Computed values

cubic mercury difluoride by LDA => arithmetic mean of the Voigt and Reuss shear moduli 19.48 GPa, E_Hill 55.43 GPa, elastic stiffness constant C11 172.3 GPa, elastic stiffness constant C12 92.77 GPa, elastic stiffness constant C44 11.55 GPa